an O vacancy near the interface of amorphous Al2O3 on bixbyite In2O3(001), 0.1 Å into the amorphous Al2O3 from interface 1 by hybrid DFT (HSE06) (remark: one site in one model; one charge is only metastable; a nearby site is lower; a lower state of another sort isn't counted; includes a wider rearrangement of the stack; a lower structure may be missing; this method missed its lab check) → charge-transition level (+2/+1) above the valence band edge of bixbyite In₂O₃ 2.82 eV, charge-transition level (+2/0) above the valence band edge of bixbyite In₂O₃ 2.67 eV